V2CS (P6_3/mmc, No. 194) by PBEsol -> bulk modulus K 220 GPa
MgCd2HgS4 (I-42m), -0.8% uniaxial strain along [100] by MACE-MPA-0 (machine-learned potential) -> energy difference ΔE with respect to the unstrained lattice 0.108 meV/atom, uniaxial stress σ (positive in tension) -0.167 GPa
K2ScRuO6 (Fm-3m, No. 225) by PBEsol -> computed Eg 0.00 eV
Fe4IrPd3 (P4/mmm, No. 123) by PET-OMat-S (machine-learned potential) -> volume 13.6 A^3/atom
chalcopyrite ZnGeAs2, +2.4% axial strain along [100] at fixed cross-section by HSE06 -> average nearest-neighbor distance 2.464 Å, min. As–1NN distance 2.454 Å, largest As–ligand distance in the first coordination shell 2.491 Å
Ag3CuSe2 (R32, No. 155), -0.5% isotropic strain within the (11-20) plane by PET-OMAD-S (machine-learned potential) -> energy difference ΔE with respect to the unstrained lattice 0.285 meV/atom, average in-plane stress (tensile positive) -0.473 GPa
Sr2WAgO6 (C2/m, No. 12), +3.6% [001] uniaxial strain by r²SCAN -> cell parameter a 10.27 Å, lattice constant b 5.529 Å, unit-cell parameter c 5.852 Å, density ρ 6.728 g/cc, average nearest-neighbor distance 2.064 Å, min. Sr–1NN distance 2.485 Å
GdNdO2 (R-3m, No. 166) by PBEsol -> cell parameter a 3.444 Å, unit-cell parameter c 17.04 Å, density ρ 9.493 g/cc, average nearest-neighbor distance 2.416 Å
UVC2 (Pnma), +1.5% uniaxial strain along [001] by PBEsol -> volume 11.6 A^3/atom
Pb3Si3N8 (P-6, No. 174), +0.8% isotropic strain within the (0001) plane by HSE06 -> volume 13.9 A^3/atom
ordered Y2Si2.5Ge0.5 (C2/m, No. 12) by r²SCAN -> computed Eg 0.00 eV
Ag2Sb2MnSe6 (C2/m) by r²SCAN+rVV10 -> magnetic moment per atom 0.38 Bohr magnetons per atom
Pd2MnGa (Fm-3m, No. 225) by r²SCAN -> heat of formation -0.60 eV/atom [observed: formation enthalpy = -218 kJ/mol (L21)]
CaY3Ga8 (R3m, No. 160) by PBEsol -> heat of formation -0.59 eV/atom
ordered Ti0.8Zr0.2Fe (P4/mmm, No. 123), at 6 GPa by r²SCAN+rVV10 -> volume 12.8 A^3/atom
BaIrSiO6 (P312, No. 149) by revTPSS -> average DOS within approximately ±0.2 eV of the Fermi level 0.424 states/eV per atom, spin polarisation near the Fermi level 30.15 %, largest on-site spin moment 1.261 μ_B
SnPt2SSe5 (P3m1, No. 156), -1.2% isotropic strain within the (0001) plane by rev-vdW-DF2 -> volume 21.9 A^3/atom
TaW3Ni2 (Cmmm, No. 65) by r²SCAN+rVV10 -> volume 14.3 A^3/atom
Sr2SeI2 (R-3m, No. 166), keeping the Sr2TeI2 lattice by BEEF-vdW -> computed Eg 3.21 eV
Ac2SH4 (R-3m, No. 166) by HSE06 -> heat of formation -1.14 eV/atom
VGeO4 (I-4, No. 82) by PBEsol -> minimum optical phonon frequency ω_min at the Γ point (imaginary modes negative) 119.5 1/cm
UNiSb2 (P4/nmm) by PBEsol (remark: not the ground state) -> volume 20.6 A^3/atom
ordered Rb0.4Na0.6Br (C2/m, No. 12) by PBEsol -> volume 31.9 A^3/atom
1T-PtSe2 (P-3m1) by PET-OMAD-S (machine-learned potential) -> heat of formation -0.41 eV/atom